First-principles data

HSE06 run on Pca21-phase ZrO₂ with V on 12.5% and vacancies on 3.12% of the cation sites, the vacancies compensating the dopant charge, fully relaxed, single Zr₂₇V₄O₆₄ SQS (remark: not checked against measurements; the polar phase is strongly distorted) finished: a-axis lattice parameter = 5.338 Å, lattice parameter b = 5.016 Å, c lattice parameter = 5.087 Å
HSE06 on r²SCAN+rVV10 geometries run on free-standing (001) slab of polar orthorhombic (Pca21) ZrO₂ with 6 cation layers, polar axis: c, cell area: 27 Å², H₂O uptake: 4 per face per cell, face labels: as-cut polarization (remark: not checked against measurements; the film left that phase as it relaxed, and what it became depends on the search) finished: surface excess energy per unit area relative to the parent crystal and gaseous H₂O at 0 K, averaged over both sides = -0.814 J/m^2, energy with respect to the bulk monoclinic (P21/c) phase and isolated H₂O at 0 K = -163.5 meV per cation
scalar-relativistic r²SCAN run on an isolated pair of neutral Li and Tc atoms, lowest electronic state found, the interaction energy over the bare nuclei's repulsion (remark: not checked against measurements) finished: φ(r = 0.1 Å) = 0.474, φ(r = 0.125 Å) = 0.409, φ(r = 0.15 Å) = 0.355, φ(r = 0.2 Å) = 0.276, φ(r = 0.25 Å) = 0.224, φ(r = 0.3 Å) = 0.185
r2SCAN run on amorphous 1:1:2 indium-gallium-zinc oxide, Zn atom (bonded to 4 O; 3.52 Å from the defect) at an O vacancy holding one H (charge +1; as H on metal; the missing O was bonded to 2 Ga and 1 Zn; nearest metals Ga at 1.8 Å, Ga at 2.1 Å, Ga at 3.2 Å, Zn at 3.4 Å and Zn at 3.4 Å) (remark: not checked against measurements; a learned potential made the glass; includes a lasting rearrangement of the glass; without the cell's charged background, about 0.2 eV higher per unit of positive charge; with the core hole its sign may differ) finished: initial-state zinc 1s core-electron binding energy minus its mean value in the film without defects = -0.55 eV, initial-state Zn 1s core-level binding energy shift relative to the same atom in the defect-free structure = -0.03 eV